Calculated properties

According to DFT (PBEsol), a sheet of WReS4 has a work function φ of 5.34 eV. According to DFT (PBE), a sheet of VS2 (on the lattice of SnS2) has a work function φ of 6.12 eV. At the DFT (PBE) level, a sheet of MoS2 (on the lattice of TaS2) shows a work function φ of 5.28 eV. According to SCAN, a two-dimensional crystal of C (+0.8% equibiaxial in-plane strain) (remark: doubtful) has a work function φ of 4.31 eV. According to MS2, a sheet of NbO2 (-0.5% biaxial strain in its plane) has a work function φ of 7.07 eV. At the WC level, a sheet of TiTe2 (remark: doubtful) shows a work function φ of 4.84 eV. According to DFT (PBE), a two-dimensional crystal of TiSnSe₄ (titanium tin selenide) (+1.6% equibiaxial in-plane strain) has a work function φ of 5.81 eV. According to rev-vdW-DF2, a two-dimensional crystal of TiSe₂ (titanium selenide) has a work function φ of 5.40 eV. At the DFT (PBE) level, a two-dimensional crystal of HfZrSn₂Se₈ (hafnium zirconium tin selenide) (uniaxial strain of -2.4% in the sheet plane, transverse to the shortest primitive vector) shows a work function φ of 5.73 eV. According to HSE06 hybrid DFT, a sheet of SnSeTe (remark: doubtful: this k-mesh is coarse for a metal) has a work function φ of 5.11 eV. At the DFT-LDA level, a two-dimensional crystal of Se2 Sn1 Te2 Zr1 (+2.4% equibiaxial in-plane strain) shows a work function φ of 5.96 eV. According to WC, a sheet of Zn2SSe (remark: doubtful) has a work function φ of 4.90 eV.